1. Sc$_5$MgCu$_4$ (P4/mmm, tetragonal): r2SCAN meta-GGA states at the Fermi level 0.65 per eV per atom
2. La$_4$InGe$_2$ (I-42d, tetragonal): r2SCAN meta-GGA states at the Fermi level 0.99 per eV per atom
3. Ta$_2$AuAl (Pmmm, orthorhombic): r2SCAN meta-GGA states at the Fermi level 0.47 per eV per atom
4. FeCo$_4$ (I4/m, tetragonal): r2SCAN meta-GGA states at the Fermi level 0.73 per eV per atom
5. LaMn$_2$GeC (Cmcm, orthorhombic): r2SCAN meta-GGA states at the Fermi level 0.47 per eV per atom
6. Y$_3$Ru$_2$Rh (Cmmm, orthorhombic): r2SCAN meta-GGA states at the Fermi level 0.53 per eV per atom
7. Eu$_2$Ta$_2$O$_7$ (Cmcm, orthorhombic): r2SCAN meta-GGA states at the Fermi level 0.44 per eV per atom
8. Mo3Fe8Ru (P3m1): r2SCAN meta-GGA states at the Fermi level 0.98 per eV per atom
9. MgZr2Rh (P4mm): r2SCAN meta-GGA states at the Fermi level 0.40 per eV per atom
10. CsFeTiSe$_3$ (P2$_1$/m, monoclinic): r²SCAN+rVV10 states at the Fermi level 0.27 per eV per atom
11. MgPtZn$_2$ (Pnma, orthorhombic): r2SCAN meta-GGA states at the Fermi level 0.35 per eV per atom
12. Ba$_2$YMg$_2$Bi$_4$ (C2/m, monoclinic): r²SCAN+rVV10 states at the Fermi level 0.12 per eV per atom
13. BaZrZnAs$_3$ (P2$_1$/m, monoclinic): r²SCAN+rVV10 states at the Fermi level 0.40 per eV per atom
14. ScPdZnGa (F-43m, cubic): r2SCAN meta-GGA states at the Fermi level 0.36 per eV per atom
15. PdSbO$_4$ (Cmmm, orthorhombic): r2SCAN meta-GGA states at the Fermi level 0.19 per eV per atom
16. Cs3PaPu2Se6 (C2/m): r²SCAN+rVV10 states at the Fermi level 0.83 per eV per atom
17. Ca$_2$LaMg$_2$In$_2$ (R-3m, rhombohedral): r2SCAN meta-GGA states at the Fermi level 0.43 per eV per atom
18. Th$_2$ScB$_6$C$_3$ (P6/mmm, hexagonal): r2SCAN meta-GGA states at the Fermi level 0.23 per eV per atom
19. ZrPd$_7$Ge$_2$ (I4/mmm, tetragonal): r2SCAN meta-GGA states at the Fermi level 0.22 per eV per atom
20. CsAgScTe$_3$ (P2$_1$/m, monoclinic): r²SCAN+rVV10 states at the Fermi level 0.29 per eV per atom
21. Hf$_4$SiC$_2$As (P-6m2, hexagonal): r2SCAN meta-GGA states at the Fermi level 0.31 per eV per atom
22. Pd$_6$SiAs$_2$ (P-62m, hexagonal): r2SCAN meta-GGA states at the Fermi level 0.46 per eV per atom
23. Ru$_2$TaSn (I4/mmm, tetragonal): r2SCAN meta-GGA states at the Fermi level 0.34 per eV per atom
24. La6BiS4 (Cmcm): r²SCAN+rVV10 states at the Fermi level 0.67 per eV per atom